| Formula | Case | Theory | Remark | Saturation packing density, limited by available sites or by a loss of over 0.6 eV in energy gain relative to the first molecule [molecules per nm²] |
|---|---|---|---|---|
| methylated a-SiO2 (SiOCH model) with 2.8 Si-CH3 and 1.4 OH per nm² | inhibitor layer of acetic acid (bound by AcOH + OH* → C2H3O2* + H2O), 1.45 nm² supercell | HSE06-D3(BJ)//r2SCAN+rVV10 | r2SCAN+rVV10 missed its lab check on layers' densities and losses; another form might fill its gaps; one patch of a glass that a learned potential made; the slab may have a lower form | 0.7 |